{"formula": "(-111) HfF4 surface", "case": "reaction Hf(CH3)3* + F* + Al(CH3)3(g) → Hf(CH3)4* + AlF(CH3)2(g) at a top Hf atom (originally bonded to 6 F), 1.78 nm² cell", "xc": "r2SCAN+rVV10", "remark": "not checked against measurements", "reaction energy of the ligand's uptake [eV]": 1.13}
{"formula": "sixfold-coordinated site on ScF3(100)", "case": "reaction Sc(NMe2)2* + F* + Ga(NMe2)3(g) → Sc(NMe2)3* + GaF(NMe2)2(g) at a top Sc atom (originally bonded to 6 F), 1.62 nm² cell", "xc": "rev-vdW-DF2//r2SCAN+rVV10", "remark": "not checked against measurements; a state may be metastable", "reaction energy of the ligand's uptake [eV]": 1.34}
{"formula": "bare beta-Ga2O3(010)", "case": "reaction GaCl3(PEt3)* + PEt3(g) → GaCl3(PEt3)2* at a top Ga atom (originally bonded to 3 O), 1.37 nm² cell", "xc": "RPBE//r2SCAN+rVV10", "remark": "not checked against measurements; a state may be metastable; crowded by its periodic images; the surface is metastable, as it has a lower form", "reaction energy of the ligand's uptake [eV]": 1.68}